## a free-standing (100) film of 6 cation layers cut from antipolar orthorhombic (Pbca) Hf0.5Zr0.5O2, indexed on a 10.0 × 5.2 × 5.1 Å cell, Hf and Zr in alternate planes, with 2 × (O replaced by 2 F) on each face per 27 Å² cell
LDA on r²SCAN+rVV10 geometries results
remark: not checked against measurements
surface energy per unit area (mean of both faces, relative to the crystal and free HF and H2O at 0 K): -1.05 J/m²
E_rel w.r.t. bulk monoclinic P21/c, HF(g) and H₂O(g) at 0 K: -263.1 meV per cation
parent-crystal ΔE vs. bulk monoclinic (P21/c): 26.8 meV per cation
energy of the exchange reaction between the bare film and HF, evolving H₂O, per O replaced by 2 F (negative if exothermic): -2.568 eV
absolute difference in E_vac between the top and bottom surfaces: 0.00 eV

## vacuum-separated HfO₂ (011) slab containing 16 cation layers and constructed from the monoclinic structure (space group P21/c), clean surface
one-shot HSE06 on r²SCAN+rVV10 orbitals and geometries results
remark: not checked against measurements
surface energy per unit area (mean of both faces): 1.62 J/m²
energy with respect to the bulk monoclinic (P21/c) phase: 235.0 meV per cation

## free-standing ZrO₂ slab (parent phase: polar orthorhombic Pca21, orientation: (010), cation layers: 4), polar axis along c, 2 O per surface replaced by 2 F each, per 27 Å² cell
r²SCAN+rVV10 results
remark: not checked against measurements; it may have no barrier to the lower form; only metastable
surface energy per unit area (mean of both faces, relative to the crystal and free HF and H2O at 0 K): -0.99 J/m²
E_rel w.r.t. bulk monoclinic P21/c, HF(g) and H₂O(g) at 0 K: -378.7 meV per cation
energy of the exchange reaction between the bare film and HF, evolving H₂O, per O replaced by 2 F (negative if exothermic): -2.562 eV
E − E_min (E_min: lowest energy found for this film): 135 meV per cation
absolute difference in E_vac between the top and bottom surfaces: 1.77 eV
ΔIP vs. bare film (bulk VBM reference, mean of both surfaces): 1.23 eV